{"formula": "BaSr3O4", "sg": "Cmmm", "xc": "r2SCAN", "lattice constant a [Å]": 7.450, "lattice constant b [Å]": 10.52, "lattice constant c [Å]": 3.715}
{"formula": "tetragonal iron hemiboride", "sg": "I4/mcm", "case": "arsenic replacing iron, sublattice concentration 1/16", "xc": "HISS", "density of states within about 0.4 eV of the Fermi level [states/eV per atom]": 0.217, "spin polarisation near the Fermi level [%]": -18.44, "net spin moment of the cell [μB]": 40.62, "largest spin moment on one atom [μB]": 3.082}